Se substituting for O (site 1 of 2) in BaRh4O8 (space group R-3m) (1 in 16) was studied in DFT-HSE06 (remark: doubtful: it includes the strain energy of another functional's geometry), where its substitution energy equals 1.19 eV.
hexagonal Co4NiPd3 (space group P-6m2) was studied in PET-OMat-S (machine-learned potential), where its elastic Debye temperature equals 380.9 K.
The (10-10) surface plane of hexagonal CaVGe3 (space group P6_3/mmc) (21.3 Å film) was studied in DFT-r2SCAN, where its calculated band gap equals 0.00 eV.
Within PET-MAD-S 1.6 (machine-learned potential), MgCdSeTe (space group R3m) is found to have a formation energy of -0.97 eV per atom.
Within r²SCAN+SOC, B_C in hexagonal LaCo3CuC (space group P6/mmm) (1 in 6) is found to have a density of states within about 0.4 eV of the Fermi level of 0.777 states/eV per atom.
Br_Se (5-fold site) in orthorhombic SrYAgSe3 (space group Cmcm) (1 in 18) was studied in DFT-r2SCAN, where its calculated widest gap near the Fermi level equals 1.782 eV and its calculated gap between filled and empty levels equals 0.000 eV.
cubic RbKNaSb (space group F-43m) was studied in WC, where its elastic constant C44 equals 10.59 GPa, its Poisson's ratio (Hill average) equals 0.262, its longitudinal speed of sound in a polycrystal equals 2.937 km/s, its transverse speed of sound in a polycrystal equals 1.667 km/s and its elastic Debye temperature equals 170.2 K.
V_O⁰ (site 3 of 3) in orthorhombic GeSi4O10 (space group F222) (30-atom cell) was studied in optB86b-vdW, where its calculated widest gap near the Fermi level equals 4.670 eV and its calculated gap between filled and empty levels equals 4.670 eV.
Within DFT-HSE06, the (10-11) surface of TaNiSi (space group R-3m) (9.9 Å film) is found to have a density of states within about 0.2 eV of the Fermi level of 0.475 states/eV per atom.
Within PET-OMat-S (machine-learned potential), Zn3CdSTe3 (space group R3m) is found to have a bulk modulus of 45 GPa.
The (010) surface of HfRh6Al5 (space group Cmmm) (18.9 Å film) was studied in DFT-r2SCAN, where its work function equals 4.96 eV.
The (11-20) surface plane of rhombohedral V2Mn3CoSi2 (space group R3m) (7.9 Å film) was studied in DFT-PBEsol (remark: doubtful), where its surface energy equals 2.98 J/m².
A neutral Mo-on-Nb antisite (next to 6 Mo, 6 Nb and 2 Pt) in Nb6Mo5Pt (space group C2/m) (24-atom cell, from the pure elements) was studied in DFT-r2SCAN, where its formation energy equals 0.56 eV.
Within DFT-r2SCAN, W_Si in monoclinic In2Si2O7 (space group C2/m) (1 in 6) is found to have a lattice constant a of 6.620 Å, a lattice constant b of 8.719 Å, a lattice constant c of 4.853 Å, a mean distance from the doped site to its 4 nearest neighbours of 1.882 Å and a change in volume per atom of 3.736 %.
Within r²SCAN+SOC, V_Nb⁰ (site 1 of 2) in hexagonal Nb3MoN4 (space group P-6m2) (32-atom cell, from the pure elements) is found to have a formation energy of 2.34 eV.
Within DFT-PBEsol, orthorhombic PbSn3Te4 (space group Cmmm) is found to have a volume of 31.7 Å³ per atom.